Task: estimate the r2SCAN result for Ni4 Pt2 Ta3 (I4/mmm).
Answer: net spin moment 0.00 μB/atom